Formula  Symmetry  Theory  Result
rhombohedral K2CdC2O6  R-3m, #166  r²SCAN  calculated band gap 3.32 eV
tetragonal In2Pd2Ba  P4/nmm, #129  r²SCAN  density 7.78 g/cm³; energy above competing phases 18 meV/atom; cohesive energy 3.69 eV/atom; states at Fermi level 0.54 per eV per atom
Hf5Pb2  Cmcm  r2SCAN+rVV10  volume 22.7 Å³ per atom
Rb2LiNbSe4  Fddd  r2SCAN+rVV10 with independent particles and HSE06's gap  spread of the onset of absorption between polarisations 0.40 eV; electronic permittivity by independent particles 4.81; limiting solar efficiency of a film 500 nm thick 7.4 %; absorption coefficient at 589 nm 0.00 per μm